First-principles data

With r2SCAN, we obtain for RaBiPtO6 (P312) an average Bader volume of Ra of 30.6 Å3, an average Bader volume of Bi of 13.7 Å3, an average Bader volume of Pt of 11.9 Å3 and an average Bader volume of O of 16.0 Å3.

With r2SCAN, we obtain for monoclinic O₆PdSr₂Zr (P2₁/c, No. 14) an average Bader volume of Sr of 16.0 Å3, an average Bader volume of Pd of 10.5 Å3, an average Bader volume of Zr of 9.7 Å3 and an average Bader volume of O of 12.9 Å3.

Calculations on tetragonal AlCo₂Ti₃ (P4/mmm, No. 123) with r2SCAN yield an average Bader volume of Ti of 10.9 Å3, an average Bader volume of Co of 17.0 Å3 and an average Bader volume of Al of 19.1 Å3.

With r2SCAN, we obtain for triclinic AlMnS₅Sr₂ (P1, No. 1) an average Bader volume of Sr of 18.5 Å3, an average Bader volume of Mn of 10.8 Å3, an average Bader volume of Al of 5.2 Å3 and an average Bader volume of S of 29.7 Å3.

With r2SCAN+rVV10, we obtain for triclinic C₁₃H₁₁ClF₂N₂O₃ (P1̄, No. 2) an average Bader volume of C of 8.4 Å3, an average Bader volume of H of 6.3 Å3, an average Bader volume of O of 15.4 Å3, an average Bader volume of N of 15.6 Å3, an average Bader volume of Cl of 29.1 Å3 and an average Bader volume of F of 14.6 Å3.

Calculations on tetragonal Heusler FeRh₂Sb with r2SCAN yield an average Bader volume of Rh of 16.1 Å3, an average Bader volume of Fe of 10.7 Å3 and an average Bader volume of Sb of 16.5 Å3.

Calculations on monoclinic LaNp₂S₆Tl₃ (C2/m, No. 12) with r2SCAN+rVV10 yield an average Bader volume of Tl of 30.7 Å3, an average Bader volume of La of 21.2 Å3, an average Bader volume of Np of 21.1 Å3 and an average Bader volume of S of 29.4 Å3.

Calculations on Cr2RuIr5 (Amm2) with r2SCAN yield an average Bader volume of Cr of 8.8 Å3, an average Bader volume of Ru of 13.5 Å3 and an average Bader volume of Ir of 15.5 Å3.

Calculations on monoclinic AsCo₂Sn (P2₁/c, No. 14) with r2SCAN yield an average Bader volume of Co of 12.0 Å3, an average Bader volume of Sn of 18.4 Å3 and an average Bader volume of As of 16.1 Å3.

Calculations on rhombohedral GaInO₂ (R3̄m, No. 166) with r2SCAN yield an average Bader volume of In of 19.3 Å3, an average Bader volume of Ga of 7.1 Å3 and an average Bader volume of O of 12.1 Å3.

Calculations on tetragonal Au₆MgSn (P4/mmm, No. 123) with r2SCAN yield an average Bader volume of Mg of 5.6 Å3, an average Bader volume of Au of 20.4 Å3 and an average Bader volume of Sn of 17.7 Å3.

With r2SCAN, we obtain for cubic In₂NSc₆ (Fm3̄m, No. 225) an average Bader volume of Sc of 13.8 Å3, an average Bader volume of In of 40.0 Å3 and an average Bader volume of N of 14.8 Å3.

Calculations on thenardite (sodium sulphate) (Fddd, No. 70) with r2SCAN yield an average Bader volume of Na of 8.6 Å3, an average Bader volume of S of 3.4 Å3 and an average Bader volume of O of 16.6 Å3.

With r2SCAN+rVV10, we obtain for Bi(SH)S (Pnma) an average Bader volume of Bi of 22.7 Å3, an average Bader volume of H of 6.3 Å3 and an average Bader volume of S of 27.5 Å3.

Calculations on orthorhombic AsCl₃F₆HOP (Pnma, No. 62) with r2SCAN+rVV10 yield an average Bader volume of H of 1.1 Å3, an average Bader volume of As of 5.0 Å3, an average Bader volume of P of 4.7 Å3, an average Bader volume of O of 17.1 Å3, an average Bader volume of Cl of 29.7 Å3 and an average Bader volume of F of 15.1 Å3.

Calculations on tetragonal CoCuTi₂ (P4/mmm, No. 123) with r2SCAN yield an average Bader volume of Ti of 10.5 Å3, an average Bader volume of Co of 17.8 Å3 and an average Bader volume of Cu of 16.9 Å3.